Compound, Space group, System, Method, Remark, Result
Sr₂SbBr, -, "film, in (001) orientation,, thickness ≈ 10 Å, indexed as {100} in the underlying cubic cell", HSE06, -, ionization energy 4.1 eV
SrCa₅HfO₈, No. 71, -, HSE06, -, theoretical band gap 5.5 eV
RuCuPt3Al2, I4mm, -, r2SCAN+SOC, doubtful: it includes the strain energy of another functional's geometry, energy of mixing from RuCu4Al2 and RuPt4Al2 in the I4mm structure -121.6 meV/atom
NbWOs6, P-3m1, -, PBEsol, -, density of states within about 0.4 eV of the Fermi level 0.902 states/eV per atom
Cd₈Se₃STe₄, No. 6, -, PBEsol0, -, theoretical band gap 1.5 eV
ilmenite-type zinc tin trioxide, -, "Co substituting for Zn, x_Co = 7.14%", HSE06, -, lattice constant a 5.293 Å; lattice constant c 14.12 Å; mean distance from the doped site to its 6 nearest neighbours 2.158 Å; change in volume per atom -0.021 %
Ba4Rh2AuZn, P-6m2, -, PBEsol, -, formation energy -0.3 eV/atom
orthorhombic perovskite ScVO₃, -, "neutral F interstitial defect, cell size N_atoms = 40", HSE06, -, theoretical gap between filled and empty levels 0.722 eV; net spin moment of the cell 15 μB; largest spin moment on one atom 1.672 μB
caesium diuranate, No. 12, "neutral vacant O site (4-fold site), cell size N_atoms = 33", PBEsol+SOC, "doubtful: the moment doesn't fit the electron count, so bands are partly filled on this k-mesh", "net spin moment of the cell 1.1 μB; largest spin moment on one atom 0.738 μB; largest orbital moment on one atom, in size 0.981 μB"
Pd₄Ni₄SnGe₃, No. 42, -, PBEsol, -, longitudinal speed of sound in a polycrystal 4.832 km/s; transverse speed of sound in a polycrystal 2.063 km/s; elastic Debye temperature 288.8 K
Ta₃V₃Si₂, No. 155, -, r2SCAN, -, density 10.58 g/cm³; mean distance to the nearest neighbour 2.521 Å; lattice constant a 6.935 Å; lattice constant c 8.498 Å; mean distance from V to its 14 nearest neighbours 2.848 Å; mean distance from Ta to its 14 nearest neighbours 2.852 Å
BeZnSe₂, No. 31, "(1 0 0) face, 9.5 Å thick", HLE17, -, electron affinity 4.0 eV